Computed values

1. thermal ALD of Rh on Rh(111) from Rh(Me-amd)(CO)2, then SiH4, doses: 10 Pa for 2 s then 100 Pa for 10 s, with 5 s purges, Me-amd: N,N'-dimethylacetamidinate: a mean-field microkinetic model on r2SCAN+rVV10//rev-vdW-DF2 (worse than guessing on published processes) (remark: this model missed its lab check; the model has no sink for the precursor's carbon, so any that stays limits growth; the slab's lower magnetic state isn't used; self-limited growth, with solid Si favoured) net growth per cycle (GPC) of Rh at 300 °C 1.2 atoms/nm²